Simulation summary

- Ce3CCl5 in C2/c: r2SCAN+U computed smallest direct band-gap energy Eg,dir 1.44 eV
- triclinic Sr2MnN3 in P-1: DFT-r2SCAN computed smallest direct band-gap energy Eg,dir 0.61 eV